First-principles data

We ran r2SCAN meta-GGA on Zr2VPdN (space group P4/mmm) and found that its electric field gradient Vzz at Zr is -12.6 ×10²¹ V/m², its quadrupole asymmetry parameter for zirconium is 0.25, its absolute value of eQV_zz/h at the zirconium nucleus is 53.4 MHz, its frequency of the uppermost Zr NQR line is 15.8 MHz, its electric field gradient Vzz at V is -11.1 ×10²¹ V/m² and its quadrupole asymmetry parameter for vanadium is 0.00.

We ran r2SCAN meta-GGA on rhombohedral Ba2Zn17 (space group #166) and found that its average volume per atom is 17 Å³/atom.

When monoclinic Mg5Rh (space group #12) is calculated with r2SCAN meta-GGA, the reflectivity (450 nm) is 69 %, the reflectivity (550 nm) is 65 %, the reflectivity (633 nm) is 63 % and the reflectivity (650 nm) is 63 %.

We ran r2SCAN meta-GGA on monoclinic La3Ni4Al2 (space group #12) and found that its reflectivity (450 nm) is 54 %, its reflectivity (550 nm) is 55 %, its reflectivity (633 nm) is 57 % and its reflectivity (650 nm) is 58 %.

We ran r2SCAN meta-GGA on orthorhombic PaPuS3 (space group #62) and found that its shortest Pa–S distance is 2.76 Å and its shortest Pu–S distance is 2.81 Å.

When full-Heusler Co2ZrGa is calculated with r²SCAN + spin-orbit coupling, the magnetic anisotropy constant K is -0.82 MJ/m³ and the anisotropy energy E_ani is -0.14 meV per magnetic atom.

When monoclinic Ac2TcO6 (space group #14) is calculated with HSE06 hybrid DFT, the largest magnitude of the magnetisation integrated over one Tc-centred atomic sphere is 0.52 μ_B.

We ran r2SCAN meta-GGA on orthorhombic La5PdSn2 (space group #55) and found that its Fermi-level density of states g(EF) in the presence of SOC is 0.76 per eV per atom.

When cubic NaAg3TiS4 (space group #215) is calculated with r2SCAN meta-GGA, the average Na Bader charge is 0.90 e, the average Ag Bader charge is 0.37 e, the average Ti Bader charge is 1.73 e and the average S Bader charge is -0.94 e.

When Ba2In5Ge3 (space group P-4m2) is calculated with r2SCAN meta-GGA, the germanium 4s occupation number per atom is 1.5, the occupied Ge 4s band center relative to the Fermi level is -8.45 eV, the germanium 4p occupation number per atom is 2.9 and the occupied Ge 4p band center relative to the Fermi level is -3.20 eV.

When monoclinic Rb3Tm2SbTe6 (space group #12) is calculated with r²SCAN+rVV10, the conduction-band effective mass at 5° from the normal to the (001) plane is 0.86 m_e, the conduction-band effective mass at 5° from the a axis is 1.7 m_e and the electron effective mass along the b axis is 2.4 m_e.

We ran r²SCAN+rVV10 on rhombohedral NaAg2BiI6 (space group #146) and found that its silver 4d occupation number per atom is 9.9, its VBM-referenced center of mass of the occupied Ag 4d partial DOS is -2.91 eV, its bismuth 6s occupation number per atom is 2.0, its VBM-referenced center of mass of the occupied Bi 6s partial DOS is -10.81 eV, its bismuth 6p occupation number per atom is 2.3 and its iodine 5p occupation number per atom is 5.4.